Calculated properties

Ag2GeTe3 [Cc] by HSE06 with spin–orbit coupling -> undoped electrical conductivity over relaxation time along the best-conducting direction at room temperature 0.0047 ×10¹⁸ per Ω m s, undoped electrical conductivity over relaxation time along the best-conducting direction at 600 K 0.19 ×10¹⁸ per Ω m s, undoped electrical conductivity over relaxation time along the best-conducting direction at 900 K 0.80 ×10¹⁸ per Ω m s, σ/τ (no doping, second principal direction, T = 300 K) 0.0029 ×10¹⁸ per Ω m s, σ/τ (no doping, second principal direction, T = 600 K) 0.12 ×10¹⁸ per Ω m s, σ/τ (no doping, second principal direction, T = 900 K) 0.50 ×10¹⁸ per Ω m s
Bi2 Ca1 Sr1 Zn1 [Cmc2_1, no. 36] by HSE06 with spin–orbit coupling -> a-axis electrical conductivity per relaxation time σ/τ of the undoped material at room temperature 6.3 ×10¹⁸ per Ω m s, a-axis electrical conductivity per relaxation time σ/τ of the undoped material at 600 K 9.1 ×10¹⁸ per Ω m s, a-axis electrical conductivity per relaxation time σ/τ of the undoped material at 900 K 13 ×10¹⁸ per Ω m s, σ_bb/τ at zero doping and T = 300 K 2.3 ×10¹⁸ per Ω m s, σ_bb/τ at zero doping and T = 600 K 3.2 ×10¹⁸ per Ω m s, σ_bb/τ at zero doping and T = 900 K 4.3 ×10¹⁸ per Ω m s
rock-salt ScAs [Fm-3m, no. 225] by HSE06 with spin–orbit coupling -> intrinsic conductivity normalised by the relaxation time τ at room temperature 120 ×10¹⁸ per Ω m s, intrinsic conductivity normalised by the relaxation time τ at 600 K 130 ×10¹⁸ per Ω m s, intrinsic conductivity normalised by the relaxation time τ at 900 K 130 ×10¹⁸ per Ω m s
In2 S2 Te2 Zn1 [P1, no. 1] by HSE06 with spin–orbit coupling -> undoped electrical conductivity over relaxation time along the best-conducting direction at 900 K 0.00016 ×10¹⁸ per Ω m s, σ/τ (no doping, second principal direction, T = 900 K) 9.3e-05 ×10¹⁸ per Ω m s, smallest eigenvalue of the σ/τ tensor at zero doping and 900 K 7e-05 ×10¹⁸ per Ω m s
Al1 In2 P3 [I-4m2, no. 119] by r2SCAN with spin–orbit coupling -> a-axis electrical conductivity per relaxation time σ/τ of the undoped material at 900 K 0.00012 ×10¹⁸ per Ω m s, intrinsic electrical conductivity in the c direction divided by the relaxation time at 900 K 7.4e-05 ×10¹⁸ per Ω m s
CrB-type SrSi by r2SCAN with spin–orbit coupling (remark: The undoped crystal's own electrons and holes change the coefficient by 10 μV/K or more up to 10²¹ per cm³ at 300 K, up to 10²¹ at 600 K and up to 10²¹ at 900 K, and the second set's often at heavier doping and lower temperature too. Those values, of which some even have their sign reversed, hang on the overlap, and on giving electrons and holes the same relaxation time. r2SCAN can close a real gap) -> a-axis electrical conductivity per relaxation time σ/τ of the undoped material at room temperature 91 ×10¹⁸ per Ω m s, a-axis electrical conductivity per relaxation time σ/τ of the undoped material at 600 K 91 ×10¹⁸ per Ω m s, a-axis electrical conductivity per relaxation time σ/τ of the undoped material at 900 K 93 ×10¹⁸ per Ω m s, σ_bb/τ at zero doping and T = 300 K 42 ×10¹⁸ per Ω m s, σ_bb/τ at zero doping and T = 600 K 43 ×10¹⁸ per Ω m s, σ_bb/τ at zero doping and T = 900 K 44 ×10¹⁸ per Ω m s
Ca3Ge2P4 [P21/c] by r2SCAN with spin–orbit coupling (remark: The undoped crystal's own electrons and holes change the coefficient by 10 μV/K or more up to 10¹⁸ per cm³ at 900 K, and the second set's often at heavier doping and lower temperature too. Those values hang on the gap, and on giving electrons and holes the same relaxation time. r2SCAN usually makes a gap too narrow. HSE06 gives these bands a gap of 1.37 eV) -> intrinsic conductivity normalised by the relaxation time τ at 600 K 0.00037 ×10¹⁸ per Ω m s, intrinsic conductivity normalised by the relaxation time τ at 900 K 0.016 ×10¹⁸ per Ω m s
BaAu2GeSe2S2 [C2] by r2SCAN with spin–orbit coupling (remark: The undoped crystal's own electrons and holes change the coefficient by 10 μV/K or more up to 10¹⁸ per cm³ at 900 K, and the second set's often at heavier doping and lower temperature too. Those values hang on the gap, and on giving electrons and holes the same relaxation time. r2SCAN usually makes a gap too narrow. HSE06 gives these bands a gap of 1.38 eV) -> undoped electrical conductivity over relaxation time along the best-conducting direction at 600 K 0.00061 ×10¹⁸ per Ω m s, undoped electrical conductivity over relaxation time along the best-conducting direction at 900 K 0.022 ×10¹⁸ per Ω m s, σ/τ (no doping, second principal direction, T = 600 K) 0.00052 ×10¹⁸ per Ω m s, σ/τ (no doping, second principal direction, T = 900 K) 0.019 ×10¹⁸ per Ω m s, smallest eigenvalue of the σ/τ tensor at zero doping and 600 K 0.00040 ×10¹⁸ per Ω m s, smallest eigenvalue of the σ/τ tensor at zero doping and 900 K 0.015 ×10¹⁸ per Ω m s
KPrPdO3 [C2/m] by r2SCAN with spin–orbit coupling (remark: The undoped crystal's own electrons and holes change the coefficient by 10 μV/K or more up to 10¹⁸ per cm³ at 600 K and up to 10²⁰ at 900 K, and the second set's often at heavier doping and lower temperature too. Those values, of which some even have their sign reversed, hang on the gap, and on giving electrons and holes the same relaxation time. r2SCAN usually makes a gap too narrow. In the DFT code and without spin-orbit coupling, HSE06 gives these bands a gap of 2.33 eV) -> intrinsic conductivity normalised by the relaxation time τ at 600 K 0.013 ×10¹⁸ per Ω m s, intrinsic conductivity normalised by the relaxation time τ at 900 K 0.28 ×10¹⁸ per Ω m s
Re1 S1 Te1 [F-43m, no. 216] by r2SCAN with spin–orbit coupling (remark: The undoped crystal's own electrons and holes change the coefficient by 10 μV/K or more up to 10¹⁹ per cm³ at 300 K, up to 10¹⁹ at 600 K and up to 10²⁰ at 900 K, and the second set's often at heavier doping and lower temperature too. Those values hang on the gap, and on giving electrons and holes the same relaxation time. r2SCAN usually makes a gap too narrow. HSE06 gives these bands a gap of 0.43 eV) -> intrinsic conductivity normalised by the relaxation time τ at room temperature 0.20 ×10¹⁸ per Ω m s, intrinsic conductivity normalised by the relaxation time τ at 600 K 1.8 ×10¹⁸ per Ω m s, intrinsic conductivity normalised by the relaxation time τ at 900 K 5.1 ×10¹⁸ per Ω m s
N1 V3 Zn2 [P4_132, no. 213] by r2SCAN with spin–orbit coupling (remark: The undoped crystal's own electrons and holes change the coefficient by 10 μV/K or more up to 10²¹ per cm³ at 300 K, up to 10²¹ at 600 K and up to 10²¹ at 900 K, and the second set's often at heavier doping and lower temperature too. Those values, of which some even have their sign reversed, hang on the overlap, and on giving electrons and holes the same relaxation time. r2SCAN can close a real gap. HSE06 gives these bands no gap) -> intrinsic conductivity normalised by the relaxation time τ at room temperature 42 ×10¹⁸ per Ω m s, intrinsic conductivity normalised by the relaxation time τ at 600 K 49 ×10¹⁸ per Ω m s, intrinsic conductivity normalised by the relaxation time τ at 900 K 56 ×10¹⁸ per Ω m s
C7 Y4 [P2_1/c, no. 14] by HSE06 with spin–orbit coupling -> intrinsic conductivity normalised by the relaxation time τ at 600 K 6.9e-05 ×10¹⁸ per Ω m s, intrinsic conductivity normalised by the relaxation time τ at 900 K 0.0060 ×10¹⁸ per Ω m s
Ge1 Ir1 Sc1 [Pnma, no. 62] by HSE06 with spin–orbit coupling -> a-axis electrical conductivity per relaxation time σ/τ of the undoped material at room temperature 7.5 ×10¹⁸ per Ω m s, a-axis electrical conductivity per relaxation time σ/τ of the undoped material at 600 K 11 ×10¹⁸ per Ω m s, a-axis electrical conductivity per relaxation time σ/τ of the undoped material at 900 K 15 ×10¹⁸ per Ω m s, σ_bb/τ at zero doping and T = 300 K 10 ×10¹⁸ per Ω m s, σ_bb/τ at zero doping and T = 600 K 16 ×10¹⁸ per Ω m s, σ_bb/τ at zero doping and T = 900 K 24 ×10¹⁸ per Ω m s
Bi2 O1 Se2 [Cmc2_1, no. 36] by r2SCAN with spin–orbit coupling (remark: The undoped crystal's own electrons and holes change the coefficient by 10 μV/K or more up to 10¹⁸ per cm³ at 600 K and up to 10¹⁹ at 900 K, and the second set's often at heavier doping and lower temperature too. Those values, of which some even have their sign reversed, hang on the gap, and on giving electrons and holes the same relaxation time. r2SCAN usually makes a gap too narrow. HSE06 gives these bands a gap of 0.79 eV) -> a-axis electrical conductivity per relaxation time σ/τ of the undoped material at room temperature 1.1e-05 ×10¹⁸ per Ω m s, a-axis electrical conductivity per relaxation time σ/τ of the undoped material at 600 K 0.011 ×10¹⁸ per Ω m s, a-axis electrical conductivity per relaxation time σ/τ of the undoped material at 900 K 0.14 ×10¹⁸ per Ω m s, σ_bb/τ at zero doping and T = 300 K 1.1e-05 ×10¹⁸ per Ω m s, σ_bb/τ at zero doping and T = 600 K 0.011 ×10¹⁸ per Ω m s, σ_bb/τ at zero doping and T = 900 K 0.14 ×10¹⁸ per Ω m s
Bi2In2Se5 [P-3m1] by HSE06 with spin–orbit coupling -> intrinsic conductivity normalised by the relaxation time τ at room temperature 59 ×10¹⁸ per Ω m s, intrinsic conductivity normalised by the relaxation time τ at 600 K 62 ×10¹⁸ per Ω m s, intrinsic conductivity normalised by the relaxation time τ at 900 K 68 ×10¹⁸ per Ω m s
As1 Ga1 In1 P1 [R3m, no. 160] by r2SCAN with spin–orbit coupling (remark: The undoped crystal's own electrons and holes change the coefficient by 10 μV/K or more up to 10¹⁸ per cm³ at 600 K and up to 10¹⁹ at 900 K, and the second set's often at heavier doping and lower temperature too. Those values, of which some even have their sign reversed, hang on the gap, and on giving electrons and holes the same relaxation time. r2SCAN usually makes a gap too narrow. HSE06 gives these bands a gap of 0.61 eV) -> intrinsic conductivity normalised by the relaxation time τ at room temperature 0.0037 ×10¹⁸ per Ω m s, intrinsic conductivity normalised by the relaxation time τ at 600 K 0.15 ×10¹⁸ per Ω m s, intrinsic conductivity normalised by the relaxation time τ at 900 K 0.65 ×10¹⁸ per Ω m s
CdIn2SnAs4 [I-42m] by r2SCAN with spin–orbit coupling (remark: The undoped crystal's own electrons and holes change the coefficient by 10 μV/K or more up to 10¹⁹ per cm³ at 300 K, up to 10¹⁹ at 600 K and up to 10²⁰ at 900 K, and the second set's often at heavier doping and lower temperature too. Those values, of which some even have their sign reversed, hang on the gap, and on giving electrons and holes the same relaxation time. r2SCAN usually makes a gap too narrow. HSE06 gives these bands a gap of 0.30 eV) -> a-axis electrical conductivity per relaxation time σ/τ of the undoped material at room temperature 0.30 ×10¹⁸ per Ω m s, a-axis electrical conductivity per relaxation time σ/τ of the undoped material at 600 K 0.87 ×10¹⁸ per Ω m s, a-axis electrical conductivity per relaxation time σ/τ of the undoped material at 900 K 1.7 ×10¹⁸ per Ω m s, intrinsic electrical conductivity in the c direction divided by the relaxation time at room temperature 0.37 ×10¹⁸ per Ω m s, intrinsic electrical conductivity in the c direction divided by the relaxation time at 600 K 1.0 ×10¹⁸ per Ω m s, intrinsic electrical conductivity in the c direction divided by the relaxation time at 900 K 1.9 ×10¹⁸ per Ω m s
Sn3TeSeS [P21/m] by HSE06 with spin–orbit coupling -> intrinsic conductivity normalised by the relaxation time τ at room temperature 5.9e-05 ×10¹⁸ per Ω m s, intrinsic conductivity normalised by the relaxation time τ at 600 K 0.030 ×10¹⁸ per Ω m s, intrinsic conductivity normalised by the relaxation time τ at 900 K 0.31 ×10¹⁸ per Ω m s
Ag2 Ba2 Hf1 Se5 [C2/m, no. 12] by HSE06 with spin–orbit coupling -> intrinsic conductivity normalised by the relaxation time τ at 600 K 0.0010 ×10¹⁸ per Ω m s, intrinsic conductivity normalised by the relaxation time τ at 900 K 0.029 ×10¹⁸ per Ω m s
ordered CdTe0.5Se0.5 [P3m1, no. 156] by r2SCAN with spin–orbit coupling (remark: The undoped crystal's own electrons and holes change the coefficient by 10 μV/K or more up to 10¹⁸ per cm³ at 600 K and up to 10¹⁹ at 900 K, and the second set's often at heavier doping and lower temperature too. Those values, of which some even have their sign reversed, hang on the gap, and on giving electrons and holes the same relaxation time. r2SCAN usually makes a gap too narrow. HSE06 gives these bands a gap of 0.78 eV) -> a-axis electrical conductivity per relaxation time σ/τ of the undoped material at room temperature 0.00019 ×10¹⁸ per Ω m s, a-axis electrical conductivity per relaxation time σ/τ of the undoped material at 600 K 0.038 ×10¹⁸ per Ω m s, a-axis electrical conductivity per relaxation time σ/τ of the undoped material at 900 K 0.28 ×10¹⁸ per Ω m s, intrinsic electrical conductivity in the c direction divided by the relaxation time at room temperature 0.00015 ×10¹⁸ per Ω m s, intrinsic electrical conductivity in the c direction divided by the relaxation time at 600 K 0.032 ×10¹⁸ per Ω m s, intrinsic electrical conductivity in the c direction divided by the relaxation time at 900 K 0.24 ×10¹⁸ per Ω m s
ordered Sb2Te1.5Se1.5 [Cm, no. 8] by HSE06 with spin–orbit coupling -> undoped electrical conductivity over relaxation time along the best-conducting direction at room temperature 0.24 ×10¹⁸ per Ω m s, undoped electrical conductivity over relaxation time along the best-conducting direction at 600 K 0.86 ×10¹⁸ per Ω m s, undoped electrical conductivity over relaxation time along the best-conducting direction at 900 K 2.1 ×10¹⁸ per Ω m s, σ/τ (no doping, second principal direction, T = 300 K) 0.21 ×10¹⁸ per Ω m s, σ/τ (no doping, second principal direction, T = 600 K) 0.78 ×10¹⁸ per Ω m s, σ/τ (no doping, second principal direction, T = 900 K) 2.0 ×10¹⁸ per Ω m s
Cd1 Ge1 Sr1 [Pnma, no. 62] by HSE06 with spin–orbit coupling -> a-axis electrical conductivity per relaxation time σ/τ of the undoped material at room temperature 12 ×10¹⁸ per Ω m s, a-axis electrical conductivity per relaxation time σ/τ of the undoped material at 600 K 13 ×10¹⁸ per Ω m s, a-axis electrical conductivity per relaxation time σ/τ of the undoped material at 900 K 16 ×10¹⁸ per Ω m s, σ_bb/τ at zero doping and T = 300 K 16 ×10¹⁸ per Ω m s, σ_bb/τ at zero doping and T = 600 K 20 ×10¹⁸ per Ω m s, σ_bb/τ at zero doping and T = 900 K 27 ×10¹⁸ per Ω m s
Ca1 Ga1 Sn1 [P6_3/mmc, no. 194] by HSE06 with spin–orbit coupling -> intrinsic conductivity normalised by the relaxation time τ at room temperature 65 ×10¹⁸ per Ω m s, intrinsic conductivity normalised by the relaxation time τ at 600 K 67 ×10¹⁸ per Ω m s, intrinsic conductivity normalised by the relaxation time τ at 900 K 69 ×10¹⁸ per Ω m s
Zn2Si2AsP3 [C2] by HSE06 with spin–orbit coupling -> intrinsic conductivity normalised by the relaxation time τ at 900 K 6.3e-05 ×10¹⁸ per Ω m s